Calculated properties

At the r2SCAN on HSE06 geometries level, the Ti–S complex (Ti$_{Hf}$–S$_{O}$) in monoclinic hafnia [P2$_{1}$/c] (charge -2, spin 1, on the O site with 3 Hf at a mean 2.08 Å, about C1 symmetry, nucleus: S with 1 Ti at 2.33 Å and 3 Hf at 2.36 to 3.07 Å, part of the defect, 2.33 Å from the atom with the most spin) shows a ³³S quadrupolar coupling constant C$_{Q}$ of -7.40 MHz and a Voronoi spin population of the atom of 0.028 electrons.
According to HSE06, the Ti–S complex (Ti$_{Si}$–S$_{C}$) in 4H-silicon carbide (4H polytype, charge +1, spin 1/2, on the quasi-cubic site of C and the quasi-cubic site of Si, about Cs symmetry, nucleus: S with 3 Si at 2.17 to 2.19 Å and 1 Ti at 2.39 Å, part of the defect, 2.39 Å from the atom with the most spin) (remark: not fully relaxed) has a ³³S quadrupolar coupling constant C$_{Q}$ of 8.39 MHz, an asymmetry parameter η of 0.09, a Voronoi spin population of the atom of 0.028 electrons, a s-orbital spin population in the atom's PAW sphere of -0.002 electrons, a p-projected spin magnetization within the atom's PAW sphere of -0.009 electrons and an atomic d spin population ρ$_{d}$ (PAW sphere) of 0.011 electrons.
According to r2SCAN on HSE06 geometries, the S–S complex (S$_{N}$–S$_{N}$) in aluminum nitride (AlN) (charge -1, spin 1/2, about Cs symmetry, nucleus: S with 4 Al at 2.21 to 2.25 Å, part of the defect, 2.25 Å from the atom with the most spin) has a ³³S quadrupolar coupling constant C$_{Q}$ of 3.07 MHz and a Voronoi spin population of the atom of 0.001 electrons.
At the HSE06 level, the vacancy–S complex (V$_{Ga}$–S$_{P}$) in gallium phosphide (GaP) (charge 0, spin 1, about C3v symmetry, nucleus: S with 3 Ga at 2.35 Å, part of the defect, 3.81 Å from the atom with the most spin) shows a ³³S quadrupolar coupling constant C$_{Q}$ of 17.2 MHz, an asymmetry parameter η of 0.00, a Voronoi spin population of the atom of 0.008 electrons, a s-orbital spin population in the atom's PAW sphere of -0.001 electrons and a p-projected spin magnetization within the atom's PAW sphere of 0.003 electrons.